{"compound": "gas-phase reaction WCl5 + HF → WFCl4 + HCl", "method": "transition-state theory on CCSD(T)//PBE0-D3(BJ)", "remark": "not checked against measurements; spin-orbit coupling is treated only roughly; the barrier from the reactants' complex may be much higher", "log10 of the effective first-order rate constant in s⁻¹ for 100 Pa of coreactant at 200 °C": 0.7, "log10 of the effective first-order rate constant in s⁻¹ for 100 Pa of coreactant at 300 °C": 1.1, "log10 of the effective first-order rate constant in s⁻¹ for 100 Pa of coreactant at 400 °C": 1.5}
{"compound": "gas-phase reaction Si(OMe)4 + H2O → Si(OH)(OMe)3 + MeOH", "method": "transition-state theory on ωB97M(2)//PBE0-D3(BJ)", "remark": "not checked against measurements; the barrier from the reactants' complex may be much higher", "log10 of the effective first-order rate constant in s⁻¹ for 100 Pa of coreactant at 200 °C": -8.7, "log10 of the effective first-order rate constant in s⁻¹ for 100 Pa of coreactant at 300 °C": -6.8, "log10 of the effective first-order rate constant in s⁻¹ for 100 Pa of coreactant at 400 °C": -5.4}
{"compound": "gas-phase reaction SiMe2(OMe)2 + H2O → SiMe(OH)(OMe)2 + CH4", "method": "transition-state theory on r²SCAN-D4//PBE0-D3(BJ)", "remark": "not checked against measurements; the barrier from the reactants' complex may be much higher", "log10 of the effective first-order rate constant in s⁻¹ for 100 Pa of coreactant at 200 °C": -15.8, "log10 of the effective first-order rate constant in s⁻¹ for 100 Pa of coreactant at 300 °C": -12.8, "log10 of the effective first-order rate constant in s⁻¹ for 100 Pa of coreactant at 400 °C": -10.6}
{"compound": "gas-phase reaction FeCp2 + HF → FeCpF + CpH", "method": "transition-state theory on ωB97M-V//PBE0-D3(BJ)", "remark": "not checked against measurements; unsure, as CCSD(T) disagrees; spin-contaminated; the products need a change of spin; the barrier from the reactants' complex may be much higher", "log10 of the effective first-order rate constant in s⁻¹ for 100 Pa of coreactant at 200 °C": -12.9, "log10 of the effective first-order rate constant in s⁻¹ for 100 Pa of coreactant at 300 °C": -9.8, "log10 of the effective first-order rate constant in s⁻¹ for 100 Pa of coreactant at 400 °C": -7.6}
{"compound": "the gas-phase reaction Si(OMe)4 + NH3 → Si(NH2)(OMe)3 + MeOH", "method": "transition-state theory on CCSD(T)//PBE0-D3(BJ)", "remark": "not checked against measurements; the barrier from the reactants' complex may be much higher", "log10 of the effective first-order rate constant in s⁻¹ for 100 Pa of coreactant at 200 °C": -12.1, "log10 of the effective first-order rate constant in s⁻¹ for 100 Pa of coreactant at 300 °C": -9.5, "log10 of the effective first-order rate constant in s⁻¹ for 100 Pa of coreactant at 400 °C": -7.7}
{"compound": "gas-phase reaction Ge(NEt2)4 + H2O → Ge(NEt2)3(OH) + HNEt2", "method": "transition-state theory on ωB97M-V//PBE0-D3(BJ)", "remark": "not checked against measurements; the barrier from the reactants' complex may be much higher", "log10 of the effective first-order rate constant in s⁻¹ for 100 Pa of coreactant at 200 °C": -7.6, "log10 of the effective first-order rate constant in s⁻¹ for 100 Pa of coreactant at 300 °C": -6.0, "log10 of the effective first-order rate constant in s⁻¹ for 100 Pa of coreactant at 400 °C": -4.8}
{"compound": "gas-phase reaction Sn(OMe)4 + NH3 → Sn(NH2)(OMe)3 + MeOH", "method": "transition-state theory on CCSD(T)//PBE0-D3(BJ)", "remark": "not checked against measurements; the saddle lies below the separated products; the reactants first form a complex; the barrier from the reactants' complex may be much higher", "log10 of the effective first-order rate constant in s⁻¹ for 100 Pa of coreactant at 200 °C": 1.3, "log10 of the effective first-order rate constant in s⁻¹ for 100 Pa of coreactant at 300 °C": 1.4, "log10 of the effective first-order rate constant in s⁻¹ for 100 Pa of coreactant at 400 °C": 1.6}
{"compound": "the gas-phase reaction BCl3 + H2S → BCl2(SH) + HCl", "method": "transition-state theory on CCSD(T)//PBE0-D3(BJ)", "remark": "not checked against measurements; the barrier from the reactants' complex may be much higher", "log10 of the effective first-order rate constant in s⁻¹ for 100 Pa of coreactant at 200 °C": -7.5, "log10 of the effective first-order rate constant in s⁻¹ for 100 Pa of coreactant at 300 °C": -5.7, "log10 of the effective first-order rate constant in s⁻¹ for 100 Pa of coreactant at 400 °C": -4.3}
{"compound": "gas-phase reaction Ga(acac) + H2O → Ga(OH) + Hacac", "system": "acac: acetylacetonato", "method": "transition-state theory on CCSD(T)//ωB97M-V", "remark": "not checked against measurements; the saddle lies below the separated products; the barrier from the reactants' complex may be much higher", "log10 of the effective first-order rate constant in s⁻¹ for 100 Pa of coreactant at 200 °C": 0.3, "log10 of the effective first-order rate constant in s⁻¹ for 100 Pa of coreactant at 300 °C": 0.7, "log10 of the effective first-order rate constant in s⁻¹ for 100 Pa of coreactant at 400 °C": 1.0}
{"compound": "gas-phase reaction AsH2(tBu) + H2O → AsH(tBu)(OH) + H2", "method": "transition-state theory on ωB97M-V//PBE0-D3(BJ)", "remark": "not checked against measurements; the barrier from the reactants' complex may be much higher", "log10 of the effective first-order rate constant in s⁻¹ for 100 Pa of coreactant at 200 °C": -23.0, "log10 of the effective first-order rate constant in s⁻¹ for 100 Pa of coreactant at 300 °C": -18.6, "log10 of the effective first-order rate constant in s⁻¹ for 100 Pa of coreactant at 400 °C": -15.5}
{"compound": "gas-phase reaction Co(acac)2 + HF → CoF(acac) + Hacac", "system": "acac: acetylacetonato", "method": "transition-state theory on ωB97M(2)//PBE0-D3(BJ)", "remark": "not checked against measurements; the saddle lies below the separated products; the barrier from the reactants' complex may be much higher", "log10 of the effective first-order rate constant in s⁻¹ for 100 Pa of coreactant at 200 °C": 0.5, "log10 of the effective first-order rate constant in s⁻¹ for 100 Pa of coreactant at 300 °C": 2.1, "log10 of the effective first-order rate constant in s⁻¹ for 100 Pa of coreactant at 400 °C": 2.2}
{"compound": "gas-phase reaction Sn(iPr)(NMe2)3 + NH3 → Sn(NH2)(NMe2)3 + C3H8", "method": "transition-state theory on ωB97M(2)//PBE0-D3(BJ)", "remark": "not checked against measurements; the barrier from the reactants' complex may be much higher", "log10 of the effective first-order rate constant in s⁻¹ for 100 Pa of coreactant at 200 °C": -17.0, "log10 of the effective first-order rate constant in s⁻¹ for 100 Pa of coreactant at 300 °C": -13.5, "log10 of the effective first-order rate constant in s⁻¹ for 100 Pa of coreactant at 400 °C": -11.1}
{"compound": "gas-phase reaction Co(EtCp)2 + NH3 → Co(EtCp)(NH2) + EtCpH", "method": "transition-state theory on ωB97M(2)//PBE0-D3(BJ)", "remark": "not checked against measurements; the saddle lies below the separated products; far from the other functionals; a ground state's spin is unsure; the products need a change of spin; the barrier from the reactants' complex may be much higher", "log10 of the effective first-order rate constant in s⁻¹ for 100 Pa of coreactant at 200 °C": -18.3, "log10 of the effective first-order rate constant in s⁻¹ for 100 Pa of coreactant at 300 °C": -13.7, "log10 of the effective first-order rate constant in s⁻¹ for 100 Pa of coreactant at 400 °C": -11.3}
{"compound": "the gas-phase reaction Ga(NEtMe)3 + H2S → Ga(NEtMe)2(SH) + HNEtMe", "method": "transition-state theory on CCSD(T)//PBE0-D3(BJ)", "remark": "not checked against measurements; the reactants first form a complex; the barrier from the reactants' complex may be much higher", "log10 of the effective first-order rate constant in s⁻¹ for 100 Pa of coreactant at 200 °C": 1.6, "log10 of the effective first-order rate constant in s⁻¹ for 100 Pa of coreactant at 300 °C": 1.6, "log10 of the effective first-order rate constant in s⁻¹ for 100 Pa of coreactant at 400 °C": 1.6}
{"compound": "the gas-phase reaction ZnH2 + H2O → ZnH(OH) + H2", "method": "transition-state theory on r²SCAN-D4//PBE0-D3(BJ)", "remark": "not checked against measurements; the barrier from the reactants' complex may be much higher", "log10 of the effective first-order rate constant in s⁻¹ for 100 Pa of coreactant at 200 °C": -1.6, "log10 of the effective first-order rate constant in s⁻¹ for 100 Pa of coreactant at 300 °C": -0.5, "log10 of the effective first-order rate constant in s⁻¹ for 100 Pa of coreactant at 400 °C": 0.2}
{"compound": "gas-phase reaction Ga(NMe2)3 + HF → GaF(NMe2)2 + HNMe2", "method": "transition-state theory on ωB97M-V//PBE0-D3(BJ)", "remark": "not checked against measurements; the reactants first form a complex; the barrier from the reactants' complex may be much higher", "log10 of the effective first-order rate constant in s⁻¹ for 100 Pa of coreactant at 300 °C": 6.8, "log10 of the effective first-order rate constant in s⁻¹ for 100 Pa of coreactant at 400 °C": 6.2}
{"compound": "gas-phase reaction SiF4 + NH3 → SiF3(NH2) + HF", "method": "transition-state theory on PBE0-D3(BJ)", "remark": "not checked against measurements; the barrier from the reactants' complex may be much higher", "log10 of the effective first-order rate constant in s⁻¹ for 100 Pa of coreactant at 200 °C": -7.4, "log10 of the effective first-order rate constant in s⁻¹ for 100 Pa of coreactant at 300 °C": -5.5, "log10 of the effective first-order rate constant in s⁻¹ for 100 Pa of coreactant at 400 °C": -4.2}
{"compound": "the gas-phase reaction Pd(hfac)2 + H2 → PdH(hfac) + Hhfac", "system": "hfac: hexafluoroacetylacetonato", "method": "transition-state theory on r²SCAN-D4//ωB97M-V", "remark": "not checked against measurements; the saddle lies below the separated products; oxidative addition wasn't searched", "log10 of the effective first-order rate constant in s⁻¹ for 100 Pa of coreactant at 200 °C": -6.3, "log10 of the effective first-order rate constant in s⁻¹ for 100 Pa of coreactant at 300 °C": -3.1, "log10 of the effective first-order rate constant in s⁻¹ for 100 Pa of coreactant at 400 °C": -1.9}
{"compound": "the gas-phase reaction BiMe3 + HF → BiMe2F + CH4", "method": "transition-state theory on PBE0-D3(BJ)", "remark": "not checked against measurements; the barrier from the reactants' complex may be much higher", "log10 of the effective first-order rate constant in s⁻¹ for 100 Pa of coreactant at 200 °C": -6.9, "log10 of the effective first-order rate constant in s⁻¹ for 100 Pa of coreactant at 300 °C": -5.1, "log10 of the effective first-order rate constant in s⁻¹ for 100 Pa of coreactant at 400 °C": -3.8}
{"compound": "gas-phase reaction NbCl5 + H2 → NbHCl4 + HCl", "method": "transition-state theory on PBE0-D3(BJ)", "remark": "not checked against measurements", "log10 of the effective first-order rate constant in s⁻¹ for 100 Pa of coreactant at 200 °C": -6.6, "log10 of the effective first-order rate constant in s⁻¹ for 100 Pa of coreactant at 300 °C": -4.7, "log10 of the effective first-order rate constant in s⁻¹ for 100 Pa of coreactant at 400 °C": -3.4}
{"compound": "the gas-phase reaction Sb(NMe2)3 + HF → SbF(NMe2)2 + HNMe2", "method": "transition-state theory on PBE0-D3(BJ)", "remark": "not checked against measurements; the reactants first form a complex; the barrier from the reactants' complex may be much higher", "log10 of the effective first-order rate constant in s⁻¹ for 100 Pa of coreactant at 300 °C": 6.6, "log10 of the effective first-order rate constant in s⁻¹ for 100 Pa of coreactant at 400 °C": 6.0}
{"compound": "the gas-phase reaction Zn(OMe)2 + HF → ZnF(OMe) + MeOH", "method": "transition-state theory on ωB97M-V//PBE0-D3(BJ)", "remark": "not checked against measurements; the saddle lies below the separated products; the reactants first form a complex; the barrier from the reactants' complex may be much higher; at the collision or kT/h limit", "log10 of the effective first-order rate constant in s⁻¹ for 100 Pa of coreactant at 300 °C": 6.9}
{"compound": "the gas-phase reaction MoCpH(CO)3 + H2 → MoH2(CO)3 + CpH", "method": "transition-state theory on PBE0-D3(BJ)", "remark": "not checked against measurements; the saddle lies below the separated products; oxidative addition wasn't searched", "log10 of the effective first-order rate constant in s⁻¹ for 100 Pa of coreactant at 200 °C": -24.6, "log10 of the effective first-order rate constant in s⁻¹ for 100 Pa of coreactant at 300 °C": -18.6, "log10 of the effective first-order rate constant in s⁻¹ for 100 Pa of coreactant at 400 °C": -14.6}
{"compound": "the gas-phase reaction Ru(EtCp)(dmpd) + H2O → Ru(dmpd)(OH) + EtCpH", "system": "dmpd: 2,4-dimethylpentadienyl", "method": "transition-state theory on r²SCAN-D4//PBE0-D3(BJ)", "remark": "not checked against measurements; the saddle lies below the separated products; the barrier from the reactants' complex may be much higher", "log10 of the effective first-order rate constant in s⁻¹ for 100 Pa of coreactant at 200 °C": -12.8, "log10 of the effective first-order rate constant in s⁻¹ for 100 Pa of coreactant at 300 °C": -10.2, "log10 of the effective first-order rate constant in s⁻¹ for 100 Pa of coreactant at 400 °C": -8.4}